First-principles data

Within optB88-vdW//rev-vdW-DF2, the reaction H2* + F* → HF* + H* on Si-terminated TaSi2(10-12) (remark: the same calculation in rev-vdW-DF2 missed its lab check; DFT didn't follow the whole path) is found to have an energy barrier measured from the isolated adsorbed reactants of 1.18 eV.

Within rev-vdW-DF2 on r2SCAN+rVV10 geometries, the reaction Zr-O + NH3 → Zr-NH2 + H-O of one molecule with one Zr-O bond in glassy ZrO₂ (single 2.02 Å bond picked for low TS energy, attacked Zr 6-fold coordinated by O, leaving O 3-fold coordinated by Zr with its other bonds at 130° and 132° to this one) (remark: not checked against measurements; a learned potential made the glass; other bonds change too; the search is unsure in glasses with a metal) is found to have a pre-reactive complex energy relative to the separated reactants (free molecule and empty glass) of -0.09 eV.

Within optB88-vdW//rev-vdW-DF2, adsorbed C2 on Ru(0001) with preadsorbed O at 3.9 atoms/nm² (supercell area of 1.02 nm²) (remark: the same calculation in rev-vdW-DF2 missed its lab check on clean surfaces) is found to have a formation energy (reference species: CH₄(g), H₂(g)) of 3.71 eV and an E_ads − E_ads(clean surface), positive if weaker of 0.67 eV.

the gas-phase dissociative electron attachment e⁻ + InMe2(SiH3) → InMe2 + SiH3⁻ was studied in r2SCAN-D4//ωB97X-D3(BJ) (remark: not checked against measurements), where its thermochemical threshold at 0 K equals 1.19 eV.

The intrinsic-type stacking fault on the (111) plane of ZnS (#216) (n = 10×10²⁰ cm⁻³) was studied in HSE06 on r2SCAN geometries (remark: not checked against measurements; the cell has little or no gap), where its planar fault energy equals 13.5 mJ/m².

the electron-attachment-induced cleavage of vapor-phase PH(SiH₃) into neutral P(SiH₃) and the atomic hydrogen anion was studied in PBE0-D3(BJ)//ωB97X-D3(BJ) (remark: not checked against measurements), where its thermochemical threshold at 0 K equals 2.59 eV.

Within DFT-PBEsol, polar orthorhombic HfO₂ (space group Pca2₁) ((001) film, 0% epitaxial strain) (remark: not checked against measurements) is found to have a mean static relative permittivity at constant strain of 22.3, an ε_zz^S (static, z along the film normal) of 22.2, a direction-averaged optical permittivity of 5.14, a low-frequency dielectric constant along [100], the long axis, at constant strain of 19.9, a static dielectric constant along b at fixed strain of 24.7 and a static dielectric constant along the polar c axis at fixed strain of 22.2.

An O atom (bonded to 4 In; 3.21 Å from the defect) at an O vacancy (charge 0; the missing O was bonded to 4 In; nearest metals In at 1.9 Å, In at 2.1 Å, In at 2.3 Å, In at 3.0 Å and Ga at 3.2 Å) in In-Ga-O in the amorphous phase (In:Ga at. ratio 3:1) was studied in LAK on r2SCAN geometries (remark: such values missed their lab check; a learned potential made the glass; it may ionize in a larger cell), where its C_Q (e²qQ/h) of ¹⁷O equals 2.28 MHz.

dissociative electron attachment to gas-phase Sn(NH₂) giving NH₂⁻ and Sn was studied in CCSD(T)//ωB97X-D3(BJ) (remark: not checked against measurements; an atom's spin-orbit lowering may be too small), where its thermochemical threshold at 0 K equals 2.29 eV.

NH adsorbed on Al/Rh-terminated RhAl(110) (supercell area of 1.01 nm²) was studied in rev-vdW-DF2, where its φ (coverage 7.9 nm⁻²) equals 3.35 eV and its mean atoms-in-molecules (Bader) net charge per adsorbate at 7.9 per square nanometre equals -1.32 e.

The etch step *Al + *OH + HF(g) + HF(g) → *Al-F + HF(g) + H2O(g) (HF turning OH into H2O, with a second HF as the proton's relay) on amorphous Al₂O₃ with an OH coverage of 7.2 nm⁻² (1.11 nm² supercell) was studied in transition-state theory on HSE06-D3(BJ)//r2SCAN+rVV10 (remark: not checked against measurements; one patch of a glass that a learned potential made; other bonds change too; the products lie above the transition state; the surface is metastable, as it has a lower form), where its log10(k/s⁻¹) from the adsorbed state at 25 °C equals 4.9, its log10(k/s⁻¹) from the adsorbed state at 250 °C equals 8.3 and its log10(k/s⁻¹) from the adsorbed state at 600 °C equals 10.1.

The reaction O-H* + HfCp(NMe2)3 → O-Hf(C5H5)(NMe2)2* + HNMe2 (HfCp(NMe2)3 = (cyclopentadienyl)tris(dimethylamido)hafnium) at a full inhibitor layer of pivalic acid (bound by tBuCOOH + OH* → C5H9O2* + H2O; 2.8 per nm²), less one molecule per cell, on amorphous SiO₂ with 4.1 OH/nm² (1.45 nm² supercell, gas pressure 10 Pa) was studied in transition-state theory on optB88-vdW//r2SCAN+rVV10 (remark: not checked against measurements; an unconfirmed saddle; one patch of a glass that a learned potential made; the slab has a lower form; with estimated vibrations), where its Arrhenius E_a of the reaction from the adsorbed state at 250 °C equals 0.82 eV, its log10 of the rate constant from the adsorbed state in s⁻¹ at 250 °C equals 2.6, its log10 of the rate constant of the reverse reaction in s⁻¹ at 250 °C equals 11.9 and its log10 of the reactive uptake coefficient at 250 °C equals -4.2.

Within CCSD(T)//ωB97X-D3(BJ), dissociative electron capture by gaseous Zr(O)H to give ZrO⁻ and atomic hydrogen (remark: not checked against measurements; some of this molecule's thresholds have a large triples correction) is found to have a thermochemical threshold at 0 K of 1.49 eV.

Within DFT (LDA), polar orthorhombic (Pca21) Hf0.5Zr0.5O2 with Si on 6.25% of the cation sites (stress-free, one quasi-random Hf15Zr15Si2O64 cell, single domain, axis 1 the long one and 3 along the polarization as counted from fluorite) (remark: not checked against measurements) is found to have a piezoelectric stress constant e33 of -1.65 C m⁻², a piezoelectric stress constant e31 of -1.48 C m⁻², a piezoelectric stress constant e32 of -1.50 C m⁻², a piezoelectric stress constant e15 of -0.16 C m⁻² and a piezoelectric stress constant e24 of 1.12 C m⁻².

Within LDA on r2SCAN geometries, the intrinsic-type stacking fault on the (111) plane of InAs (#216) is found to have a potential energy offset for electrons across the fault, cation-face side minus anion-face side of 0.014 eV.

Within PBE0-D3(BJ)/SMD//B3LYP-D4 with no outer waters and a literature proton hydration energy, the ionization equilibrium [Al(SO₄)(H₂O)₅]⁺ ⇌ H⁺ + [Al(SO₄)(OH)(H₂O)₄] in aqueous media (ligand, in any protonation state: sulfate) (remark: the same calculation in ωB97M-V/SMD missed its lab check; the method's mean absolute error on like measurements is 4.1 log units) is found to have a −log₁₀ K_a (T = 25 °C) of 2.6.

Within r2SCAN (VASP), Si_As at the (111) intrinsic stacking fault in GaAs (#216) (q = -1, with respect to the same defect in the bulk on the polar fault's low-energy side) (remark: not checked against measurements; uncertain by about 0.005 eV from the potential step across the fault) is found to have a segregation energy E_seg (negative if favourable) in locally hexagonal stacking, 0.4 Å from the fault centre on the anion-face side of 0.024 eV, a site energy at 2.9 Å from the fault center toward the cation face (hexagonal stacking) of 0.017 eV, a relative energy of the site in a cubic-stacked layer 3.7 Å from the fault centre towards the anion-terminated face of 0.007 eV and a relative energy of the site in a cubic-stacked layer 10.2 Å from the fault centre towards the anion-terminated face of -0.001 eV.

CH₃CH₂CH₂* → CH₃CHCH₂* + H* on Co(0001) was studied in RPBE//rev-vdW-DF2 (remark: not checked against measurements), where its reaction energy E_rxn, non-interacting separate adsorbates equals -0.23 eV.

the reaction MoH2Cp2* + O* → MoH2(Cp)* + cyclo[CH(O)CHCHCHCH]* on Mo(321) was studied in RPBE//rev-vdW-DF2 (remark: this method puts whole depositions too far uphill), where its reaction energy E_rxn, non-interacting separate adsorbates equals 0.56 eV.

Within optB88-vdW//rev-vdW-DF2, Al₃Sc (110) (#221) (outer planes as cut: Al2/AlSc/Al2/AlSc at depths of 0.0/1.4/2.9/4.3 Å) (remark: not checked against measurements) is found to have a surface energy (at mid-range chemical potentials) of 1.4 J/m².

Within B3LYP-D4/C-PCM, the first intermediate in the aqueous cleavage of the Al-O bond of [Al(OH)3-OSi(OH)3]⁻ (a cluster model of a silicate of Al) by HF with H3O⁺ (3 further explicit waters, etchant at 1 mol/L, its parts already together, a path on which the metal first binds the new group; at this point: with the bond whole and a new group other than water on the metal) is found to have a length of the Al–O bond to the leaving group of 1.729 Å, an Al-F bond length (entering group) of 1.699 Å and an entering group–reaction centre–leaving group bond angle of 112 degrees.

the reaction SiCl3F* → SiCl3* + F* on Si-terminated C54-TiSi2(111) was studied in optB88-vdW//rev-vdW-DF2 (remark: the same calculation in rev-vdW-DF2 missed its lab check; DFT didn't follow the whole path), where its activation barrier relative to the adsorbed reactant equals 0.78 eV and its apparent activation energy relative to the gas-phase reactant equals 0.31 eV.

Within rev-vdW-DF2//r2SCAN+rVV10, the reaction Hf(NMe2)4 → C8H23HfN4* + H* (by C-H scission; Hf(NMe2)4 = tetrakis(dimethylamido)hafnium) at a full inhibitor layer of pivalic acid (bound by tBuCOOH → C5H9O2* + ½ H2; 3.4 per nm²) on Cu(111) (clean surface) (surface cell area 1.48 nm²) (remark: not checked against measurements; a product has no bond to the surface, and might desorb; the inhibitors move aside, over an unknown barrier) is found to have a ΔE_r for forming the adsorbed products from the non-interacting reactants of 0.82 eV.

Within DFT-HSE06, P_Ti in ordered PbZr₀.₅Ti₀.₅O₃ (#160) is found to have a shortest P–O bond length, q = +1 of 1.68 Å, a Δr(P) from the lattice site, q = +1 of 0.14 Å, a shortest P–O bond length, q = -1 of 1.56 Å and a Δr(P) from the lattice site, q = -1 of 1.42 Å.